## IrGe2 in I4/mcm
HSE06 results
remark: without LO-TO splitting
highest Γ-point phonon frequency: 277 cm⁻¹

## Cu3TaS2Te2 in Cmm2, -3% uniaxial strain along [010]
PET-MAD-S 1.6 (machine-learned potential) results
atomic volume: 23 Å3/atom

## orthorhombic ordered In0.5Al0.5BP2 in Pmm2, at 5 gigapascals
HSE06 results
distance from B to its farthest first-shell neighbor: 2.051 angstrom
ΔV/V0: -4.078 %

## trigonal Ga2AlN2As in P3m1
revTPSS results
remark: doubtful: it includes the strain energy of another functional's geometry
formation enthalpy: -0.4 eV per atom

## rhombohedral Rh2Cu3 in R-3m, +1% biaxial strain parallel to (0001)
PBEsol results
atomic volume: 13 Å3/atom

## monoclinic Hf2GeS4Se2 in Cm, fixed Hf2ZrS4Se2 cell
rVV10 results
minimum optical phonon frequency ω_min at the Γ point (imaginary modes negative): -64.82 cm⁻¹

## tetragonal CaLi2InS4 in I-42m
PBEsol results
atomic volume: 20 Å3/atom

## InAl3P2Sb2 in P-4m2
mBEEF results
formation enthalpy: -0.4 eV per atom

## hexagonal Sr2NiCuSb2 in P-6m2, +2.4% biaxial strain parallel to (0001)
LDA results
atomic volume: 25 Å3/atom

## monoclinic YCuIn in C2/m
r2SCAN+rVV10 results
formation enthalpy: -0.5 eV per atom

## 10H-silicon carbide in P3m1, at 8 gigapascals
HSE06 results
calculated Eg: 2.9 eV
measured: SiC (4H, P63mc) at ambient pressure: band gap = 3.26 eV (300 K)

## rhombohedral RbAg2RhF6 in R-3, +1.6% biaxial strain parallel to (11-20)
HSE06 results
calculated Eg (direct): 3.794 eV